Computed values

At the MS2 level, trigonal intermetallic CuPdAu₇ (space group P-31m, trigonal) (remark: doubtful: it includes the strain energy of another functional's geometry) shows a heat of formation of 0.0 eV atom⁻¹.
At the PBEsol level, tetragonal intermetallic Fe₅PtCoNi₃ (space group P4mm, tetragonal) ((001) biaxial strain, ε∥ = +1.6%, ε⊥ = 0) shows an average DOS within approximately ±0.2 eV of the Fermi level of 0.889 states/eV per atom, a spin polarization ratio near the Fermi energy of -57.39 %, a maximum spin magnetic moment on a single atom of 2.727 μ_B, an energy difference ΔE with respect to the unstrained lattice of 7.979 meV atom⁻¹ and a mean in-plane stress σ∥ (positive = tensile) of 6.636 GPa.